First-principles data

| Compound | Space group | Functional | m_h* (harmonic average over directions) [m_e] |
|---|---|---|---|
| FrAgCu2Se2 | C2/m | r2SCAN+D3(BJ) | 0.595 |